According to r²SCAN, Hf3Zr3CoIn2 (space group P-62m) has a cell parameter a of 8.076 Å, a unit cell dimension c of 3.355 Å, a calculated density of 9.621 g/cm^3, an avg. NN distance r_NN of 2.821 Å and a mean separation ⟨d⟩ between indium and its 11 closest neighbors of 3.107 Å. According to GGA-PBEsol, Hf replacing Gd in gadolinium titanate (Gd2Ti2O7) (space group Fd-3m, #227) (1/8 substitution) has a cell parameter a of 10.13 Å, an average distance from the dopant site to its 2 nearest neighbors of 2.047 Å and a change in cell volume per atom of 0.077 %. According to r²SCAN, Ti replacing Nb (site 4 of 4) in MgNb4O10 (magnesium niobium oxide) (space group P1, #1) (1/8 substitution) has a cell parameter a of 5.028 Å, a cell length b of 5.587 Å, a unit cell dimension c of 6.874 Å, an average distance from the dopant site to its 6 nearest neighbors of 2.015 Å and a change in cell volume per atom of -1.155 %. At the r²SCAN level, Ti replacing vanadium in palmierite-type strontium orthovanadate (1/4 substitution) shows a cell parameter a of 5.645 Å, a unit cell dimension c of 20.25 Å, an average distance from the dopant site to its 4 nearest neighbors of 1.803 Å and a change in cell volume per atom of 1.341 %. At the r²SCAN level, Hg replacing Ga (site 1 of 3) in Y2RhNi3Ga4 intermetallic (space group C222, #21) (1/12 substitution) shows a cell parameter a of 5.778 Å, a cell length b of 5.791 Å, a unit cell dimension c of 9.905 Å, an average distance from the dopant site to its 4 nearest neighbors of 2.554 Å and a change in cell volume per atom of 1.454 %. According to r²SCAN, MgP2 (magnesium phosphide) (space group P4_32_12, #96) has a cell parameter a of 5.310 Å and a unit cell dimension c of 19.64 Å. At the r²SCAN level, Sn substituting for Ca in CaMnF6 (space group R-3) (1 in 4) shows a cell parameter a of 5.240 Å, a unit cell dimension c of 14.21 Å, an average distance from the dopant site to its 6 nearest neighbors of 1.981 Å and a change in cell volume per atom of 1.817 %. According to r²SCAN, Cr2RhN (chromium rhodium nitride) (space group R3m, #160) has a cell parameter a of 2.687 Å, a unit cell dimension c of 19.85 Å, a calculated density of 8.867 g/cm^3, an avg. NN distance r_NN of 2.112 Å and a shortest interatomic contact of 1.955 Å. At the r²SCAN level, Pb replacing Ge in orthorhombic copper germanium selenide (1/5 substitution) shows a cell parameter a of 4.022 Å, a cell length b of 11.85 Å, a unit cell dimension c of 5.565 Å, an average distance from the dopant site to its 4 nearest neighbors of 2.750 Å and a change in cell volume per atom of 2.487 %. At the HSE level, Co replacing Ga in wurtz-stannite GaCd2AgS4 (1/4 substitution) shows a cell parameter a of 8.176 Å, a cell length b of 6.951 Å, a unit cell dimension c of 6.635 Å, an average distance from the dopant site to its 4 nearest neighbors of 2.252 Å and a change in cell volume per atom of -0.434 %. At the r²SCAN level, Zr2AgZn6 intermetallic (space group P6/mmm, #191) shows a cell parameter a of 7.569 Å, a unit cell dimension c of 2.996 Å, a calculated density of 7.624 g/cm^3, an avg. NN distance r_NN of 2.642 Å and a shortest interatomic contact of 2.496 Å. At the r2SCAN+D3(BJ) level, P replacing Se (site 3 of 7) in Al3Ga5Se7S (space group P3m1, #156) (P doping level: 14.3%) shows a cell parameter a of 3.745 Å, a unit cell dimension c of 31.48 Å, an average distance from the dopant site to its 3 nearest neighbors of 2.268 Å and a change in cell volume per atom of -1.491 %.